SrSnOTe (Pnma), negative charge carriers (e⁻)
functional: r2SCAN+SOC
Seebeck coefficient at 600 K (doping 1e+18 per cm³): -663 μV/K
Seebeck coefficient at 600 K (doping 1e+19 per cm³): -465 μV/K
Seebeck coefficient at 600 K (doping 1e+20 per cm³): -272 μV/K
Seebeck coefficient at 600 K (doping 1e+21 per cm³): -111 μV/K